{"compound": "boron at the coincidence-site-lattice interface between ruthenium (0001) and titanium (0001)", "system": "most stable interstitial site, one solute atom per 1.01 nm², matched at 16:13 surface cells, rotated by 13.9°, Ti strained by 2.2% and 2.2%", "method": "r2SCAN", "remark": "not checked against measurements; an idealized interface, with no sites tried inside the Ti", "E_seg vs. interstitial solute in bulk Ru (E_seg < 0: segregation favored) [eV]": -1.60}
{"compound": "H-segregated Ru(0001)/α-quartz SiO2(0001) coincidence interface, O-terminated", "system": "one solute atom per 0.82 nm², matched at 13:4 surface cells, rotated by 13.9°, SiO2 strained by -0.9% and -0.9%", "method": "RPBE", "remark": "not checked against measurements; an idealized interface, with no sites tried inside the SiO2; includes a shift of the silica, which depends on the coverage", "energy change on moving the solute from an interstitial site in bulk Ru to the most stable segregation site [eV]": -1.21}